First-principles data

AlN(0001), with OH on three in four of the top Al atoms and H2O on the rest by r²SCAN+rVV10 (remark: the slab has an unscreened polarization field; the surface is metastable, as it has a lower form; a thin slab's edges, which may be those of its other face) => VBM energy with respect to the vacuum level -6.90 eV
clean molybdenum (110) surface, MoO2Cl2 adsorbed on a full inhibitor layer of acetic acid (bound by AcOH → C2H3O* + O* + ½ H2; 3.9 per nm²), less one molecule per cell,, supercell area of 1.54 nm² by r²SCAN+rVV10 (remark: not checked against measurements) => molecular ΔE<sub>ads</sub> (negative for binding) -2.67 eV
clean (110) facet of rutile-structured SnO<sub>2</sub>, reaction Sn(acac)4* + 4 H* (on O) → Sn vacancy holding 4 H + Sn(acac)4(g) at a top Sn atom (originally bonded to 5 O), cell area 1.29 nm² by HSE06-D3(BJ)//r²SCAN+rVV10 (remark: not checked against measurements; a state may be metastable; crowded by its periodic images; sensitive to the slab's thickness) => energy required for desorption of the etch product 4.41 eV
a 4-atom In cluster on bare monoclinic HfO2(-111), unreacted with the surface by GGA-PBEsol (remark: the same calculation in r2SCAN+rVV10 missed its lab check) => energy of the heaped or upright form less the flat-lying form 0.20 eV
electron-induced heterolytic cleavage WF<sub>2</sub> → WF⁺ + F⁻ in the gas phase by CCSD(T)//ωB97X-D3(BJ) (remark: not checked against measurements; a ground state's spin is unsure) => thermochemical reaction threshold ΔE(0 K) 11.05 eV
gaseous BCl(O2CH), name: chloro(formato)boron by ωB97M-V//ωB97X-D3(BJ) (remark: not checked against measurements) => adiabatic IP 7.46 eV
[Sr(SO<sub>4</sub>)(H<sub>2</sub>O)<sub>7</sub>] in aqueous solution, dodecahedral, singlet, ligand bound by 1 sulfuryl O; ligand, in any protonation state: sulfate by B3LYP-D4/C-PCM with no outer waters => bond length from Sr to the ligand's sulfuryl O 2.629 Å, shortest Sr–O<sub>w</sub> bond distance 2.586 angstrom, maximum Sr–O distance to coordinated water 2.702 angstrom
adsorbate-free Pt(111), C atom (in C5MoO5; bonded to O and Mo; one of 2 alike) of the adsorbed product of the step Mo(CO)6 → Mo(CO)5* + CO*, at a coverage of 0.94/nm² by r²SCAN ΔSCF on r²SCAN+rVV10 geometries (remark: not checked against measurements; the program warned about the relaxation's electronic state; the product may have lower forms) => C 1s core-level shift (work function of the adsorbate-free surface added) with respect to C bound to O and Mo in gaseous molybdenum hexacarbonyl -1.96 eV, initial-state part of the C 1s shift (relative to C bonded to O and Mo in gaseous hexacarbonylmolybdenum, after adding the adsorbate-free surface's work function) 0.52 eV, final-state (screening) part of the C 1s shift (relative to C bonded to O and Mo in gaseous hexacarbonylmolybdenum, after adding the adsorbate-free surface's work function) -2.48 eV
Ag in Fm-3m, free-standing 4.03 nm thick (111) film, 17 atomic layers, 300 K, current along [1-21] by PBEsol on rescaled r²SCAN geometries (remark: not checked against measurements) => ballistic Landauer conductance per unit width at μ − E<sub>F</sub> = -0.2 eV 42.6 G₀/nm, ballistic Landauer conductance per unit width at μ − E<sub>F</sub> = -0.1 eV 43.3 G₀/nm, ballistic Landauer conductance per unit width at μ − E<sub>F</sub> = +0.1 eV 43.9 G₀/nm, ballistic Landauer conductance per unit width at μ − E<sub>F</sub> = +0.2 eV 44.1 G₀/nm
an adlayer of Me-amd on Ni-terminated δ-Ni2Si(100) (axes b < a < c), 1.05 nm² cell, Me-amd: N,N'-dimethylacetamidinate by rev-vdW-DF2 => eΦ at an adsorbate coverage of 1.0 per nm² 3.75 eV, adsorbate Bader charge, averaged over the adlayer, at 1.0 adsorbates/nm² -0.64 e, eΦ at an adsorbate coverage of 1.9 per nm² 3.09 eV, adsorbate Bader charge, averaged over the adlayer, at 1.9 adsorbates/nm² -0.68 e, eΦ at an adsorbate coverage of 2.9 per nm² 2.85 eV, adsorbate Bader charge, averaged over the adlayer, at 2.9 adsorbates/nm² -0.62 e
low-density a-InGaZnO<sub>4</sub> (ρ = 4.75 g/cm³), O atom (bonded to 2 Ga and 1 Zn; 3.22 Å from the defect) at interstitial H (charge +1; as a hydroxyl; nearest metals In at 2.6 Å, In at 2.6 Å, Zn at 3.7 Å, Zn at 3.7 Å and Zn at 3.8 Å) by LAK on r²SCAN geometries (remark: such values missed their lab check; a learned potential made the glass) => ¹⁷O NMR quadrupolar coupling parameter C_Q -4.49 MHz
β-trisilicon tetranitride, Cr<sub>Si</sub> center, net magnetization 1 μB (q = +1), 2 μB (q = 0) by DD-r²SCAN + one-dimensional multiphonon theory with HSE06 coupling (remark: from an extrapolated curve; such values missed their lab check badly, and real capture can be far faster) => direct NMP hole capture cross section, 300 K, charge state 0 3.7e-17 cm²
a-InGaZnO (In:Ga:Zn = 1:2:1), O atom (bonded to 4 In; 3.27 Å from the defect) at an O vacancy (charge 0; the missing O was bonded to 1 In, 2 Ga and 1 Zn; nearest metals Ga at 1.6 Å, In at 1.7 Å, Ga at 2.5 Å, Zn at 2.6 Å and In at 3.8 Å) by r²SCAN (remark: such values missed their lab check; a learned potential made the glass) => ¹⁷O NMR quadrupolar coupling parameter C_Q -1.71 MHz, electric field gradient asymmetry parameter 0.76
free-standing (001) slab of polar orthorhombic (Pca21) ZrO<sub>2</sub> with 6 cation layers, bulk polarization along c, N in place of O on the positive termination and H⁺ bound to the negative one, 1 of each per 27 Å² cell by HSE06 on r²SCAN+rVV10 geometries (remark: not checked against measurements; sensitive to the arrangement of H) => difference in vacuum energy level, positively poled face minus negatively poled face 1.49 eV
alpha-Al2O3 in R-3c, interstitial Rh, net spin 1 μB at charge +2 and 2 μB at charge +1 by HSE06 (remark: such values missed their lab check) => PL FWHM (0 K, electron capture, initial charge +2) 0.88 eV
CO on the Si-terminated (111) surface of NiSi<sub>2</sub> by detailed balance with unit sticking on optB88-vdW//rev-vdW-DF2 (remark: the same calculation in rev-vdW-DF2 missed its lab check on binding energies) => lg(k<sub>des</sub>/s⁻¹) at T = 200 °C 13.1, lg(k<sub>des</sub>/s⁻¹) at T = 300 °C 13.4, lg(k<sub>des</sub>/s⁻¹) at T = 400 °C 13.6
gas-phase dissociation LaCl2(NMe2)⁻ → LaCl2⁻ + NMe2 by ωB97M-V//ωB97X-D3(BJ) (remark: not checked against measurements) => ΔE<sub>diss</sub>(0 K) 3.36 eV
gaseous BCl3(NMe3)⁻, doublet, in loosely held pieces, anion of: trichloro(trimethylamine)boron by ωB97X-D3(BJ) (remark: the ion is at best metastable) => minimum interatomic separation between B and Cl 1.848 angstrom, B–N interatomic distance 4.871 angstrom
scission of surface-bound CoH(PF<sub>3</sub>)<sub>4</sub> into surface-bound CoH(PF<sub>3</sub>)<sub>3</sub> and PF<sub>3</sub> on the Co/Si termination of CoSi(100) by harmonic transition-state theory on r²SCAN+rVV10//rev-vdW-DF2 (remark: the same calculation in rev-vdW-DF2 missed its lab check on barriers; only an estimate, as no saddle converged; the slab's lower magnetic state isn't used) => decadic logarithm of the forward rate coefficient in s⁻¹ at 200 °C 6.6, decadic logarithm of the forward rate coefficient in s⁻¹ at 300 °C 7.5, decadic logarithm of the forward rate coefficient in s⁻¹ at 400 °C 8.0, base-10 logarithm of the reactive sticking coefficient at 300 °C -2.9
monoclinic (P21/c) ZrO2 with Gd on 6.25% of the cation sites and compensating vacancies on 1.56% of the O sites, clamped to the polar phase's (001) plane at -2% biaxial strain, in its own lowest orientation, one quasi-random Zr30Gd2O63 cell by LDA (remark: not checked against measurements) => energy difference from the polar Pca2_1 film, E − E<sub>film</sub>(Pca2_1) -4.6 meV per formula unit
bare (100) face of TiN, tetrakis(dimethylamido)zirconium adsorbed on a full inhibitor layer of butanethiol (bound by BuSH → C4H9S* + ½ H2; 5.6 per nm²), supercell area of 1.78 nm² by rev-vdW-DF2//r²SCAN+rVV10 (remark: not checked against measurements; the reference layer relaxed to a lower form) => molecular ΔE<sub>ads</sub> (negative for binding) -0.49 eV
Ir<sub>20</sub>Al<sub>80</sub> (amorphous), from a melt-quench simulation by GGA-PBEsol (remark: a learned potential made the glass) => density d 6.17 g/cm³
fourth intermediate in the aqueous cleavage of the Si-O bond of Si(NHSiH3)2(OH)-OSiH3 (a cluster model of silicon oxynitride) by H3PO4, 3 further explicit waters, etchant at 1 mol/L, associative path; at this point: adduct by B3LYP-D4/C-PCM => Si(central)–O(leaving) bond length 1.765 angstrom
amorphous TiO2 with 4.1 OH per nm², reaction O-H* + Ru(tmm)(CO)3 → O-Ru(CO)3(tmm·H)* (Ru(tmm)(CO)3 = tricarbonyl(trimethylenemethane)ruthenium) at a full inhibitor layer of aniline (bound by aniline + OH* → C6H6N* + H2O; 2.7 per nm²), 1.46 nm² cell by optB88-vdW//r²SCAN+rVV10 (remark: not checked against measurements; one patch of a glass that a learned potential made; other bonds change too) => ΔE, separated reactants → adsorbed products -1.51 eV